Calculated properties

Within r2SCAN+rVV10, BuSH adsorbed on Co(0001), with a full layer of H in fcc hollows (1.19 intact molecules per nm²) is found to have a shortest nonbonded distance from H of the adsorbed species to Co of the substrate surface of 2.94 Å.